Calculated properties

Within HSE06 on r2SCAN geometries, an O atom (bonded to 2 Ga and 1 Zn; 3.57 Å from the defect) at interstitial H (charge -1; as a hydroxyl; nearest metals Ga at 2.4 Å, Ga at 2.6 Å, Zn at 2.9 Å, In at 2.9 Å and Zn at 3.0 Å) in amorphous InGaZnO4 (remark: such values missed their lab check; a learned potential made the glass; it may ionize in a larger cell; metals trap two of the electrons, and in HSE06 such forms are almost never as stable as charge +1; includes a lasting rearrangement of the glass) is found to have a C_Q (e²qQ/h) of ¹⁷O of 5.78 MHz.